First-principles data

Si-B-O glass (cation ratio Si:B = 64:36) was studied in r2SCAN+rVV10 (remark: a learned potential made the glass), where its density ρ equals 2.083 g cm⁻³, its E-modulus equals 44.232 GPa, its average cation coordination number equals 3.627, its mean nearest-neighbour bond distance equals 1.545 angstrom and its formation energy E_f equals -2.820 eV/atom.